Computed values

According to rMS-RPBEl, rock-salt CdTe (+1.6% [001] uniaxial strain) has a density of states within about 0.2 eV of the Fermi level of 0.458 states/eV per atom, a mean Fermi velocity of 5.486 10⁵ m/s, an energy relative to the unstrained cell of 1.111 meV/atom and a uniaxial stress, positive in tension of 0.920 GPa.
According to r2SCAN, Sr2IrO4 [I4/mmm, No. 139] has a density of states within about 0.2 eV of the Fermi level of 0.511 states/eV per atom.